- [Ru(NH3)5(H2O)]³⁺(aq), octahedral, doublet: ωB97M-V/SMD//B3LYP-D4 with 12 explicit outer waters total intrinsic atomic orbital charge on the outer waters 0.46 e
- aqueous [Al(C5HF6O2)(H2O)4]²⁺, octahedral, singlet, ligand bound by 2 carbonyl O; ligand, in any protonation state: hexafluoroacetylacetonate: ωB97M-V/SMD//B3LYP-D4 with 12 explicit outer waters total intrinsic atomic orbital charge on the outer waters 0.75 e
- [Cu(C3H4N2)(H2O)5]2+ (solvent: water), octahedral, doublet, ligand bound by 1 ring N, protonated at ring N; ligand, in any protonation state: pyrazole: ωB97M-V/SMD//B3LYP-D4 with 12 explicit outer waters total intrinsic atomic orbital charge on the outer waters 0.48 e
- [Ru(NH2OH)3(H2O)3]³⁺(aq), octahedral, doublet, ligand bound by 2 O on N and 1 amine N, protonated at O on N and amine N ×2; ligand, in any protonation state: hydroxylamine: ωB97M-V/SMD//B3LYP-D4 with 12 explicit outer waters total intrinsic atomic orbital charge on the outer waters 0.71 e
- monocation [Au(CH4N2S)(H2O)]⁺ in water solution, linear, singlet, ligand bound by 1 S; ligand, in any protonation state: thiourea: ωB97M-V/SMD//B3LYP-D4 with 12 explicit outer waters total intrinsic atomic orbital charge on the outer waters 0.28 e
- [Ni(OH)4(H2O)2]2- (solvent: water), octahedral, triplet: ωB97M-V/SMD//B3LYP-D4 with 12 explicit outer waters total intrinsic atomic orbital charge on the outer waters -0.89 e
- [Ni(C6H6NO6)(H2O)2]− in water, octahedral, triplet, ligand bound by 1 amine N and 3 carboxyl O; ligand, in any protonation state: nitrilotriacetate: ωB97M-V/SMD//B3LYP-D4 with 12 explicit outer waters total intrinsic atomic orbital charge on the outer waters -0.30 e
- neutral complex [ZnCl2(H2O)2] in water, tetrahedral, singlet: ωB97M-V/SMD//B3LYP-D4 with 12 explicit outer waters total intrinsic atomic orbital charge on the outer waters 0.18 e
- aqueous [Cr(NH3)4(H2O)2]³⁺, octahedral, quartet: ωB97M-V/SMD//B3LYP-D4 with 12 explicit outer waters total intrinsic atomic orbital charge on the outer waters 0.58 e
- [Sn(NH3)3(H2O)2]2+ (solvent: water), roughly square pyramidal, singlet: ωB97M-V/SMD//B3LYP-D4 with 12 explicit outer waters total intrinsic atomic orbital charge on the outer waters 0.21 e
- [Sn(C2H3N3)(H2O)3]2+ (solvent: water), seesaw, singlet, ligand bound by 1 ring N, protonated at ring N; ligand, in any protonation state: 1,2,4-triazole: ωB97M-V/SMD//B3LYP-D4 with 12 explicit outer waters total intrinsic atomic orbital charge on the outer waters 0.50 e
- monocation [VF3(H2O)3]⁺ in water solution, octahedral, doublet: ωB97M-V/SMD//B3LYP-D4 with 12 explicit outer waters total intrinsic atomic orbital charge on the outer waters 0.59 e